First-principles data

r2SCAN predicts that B in Si(001) at +3% strain under H at Δμ = −0.13 eV has a γ of 0.420 J/m^2, a chemical potential Δμ at clearing of -1.07 eV and a separation from the nearest phase boundary of 0.077 eV.

VASP (PBE) predicts that Si in Ge(001) at +1.5% strain under Bi at Δμ = −0.04 eV has a γ of 0.302 J/m^2, a chemical potential Δμ at clearing of -0.588 eV, a mean surface stress τ of -0.107 N/m, a separation from the nearest phase boundary of 0.55 eV and a segregation energy (E_segr) of 0.0901 eV.